Calculated properties

DFT-r2SCAN run on GeS (germanium monosulfide) (space group P63/mmc) finished: D(E) averaged from about 0.2 eV below to about 0.2 eV above EF = 0.117 states/eV per atom, energy relative to the rock-salt phase = 103.6 meV per atom
rev-vdW-DF2 run on Cr3Si-type Ti3Pt, +1.5% axial strain in the [111] direction finished: D(E) averaged from about 0.2 eV below to about 0.2 eV above EF = 1.229 states/eV per atom